Calculated properties

La3Y2LuSb3Bi3 in Cm, #8 was studied in TM (remark: doubtful: it includes the strain energy of another functional's geometry), where its formation enthalpy equals -1.1 eV atom⁻¹.
WZr4TiN6 in P4mm was studied in PET-OMat-S (machine-learned potential), where its formation enthalpy equals -1.5 eV atom⁻¹.
Within MACE-MPA-0 (machine-learned potential), Sr4NiAu in P4/mmm, #123 is found to have a formation enthalpy of -0.2 eV atom⁻¹.
Within PET-OMat-S (machine-learned potential), Cs2MnCl4Br2 in I4/mmm, #139 is found to have a formation enthalpy of -1.6 eV atom⁻¹.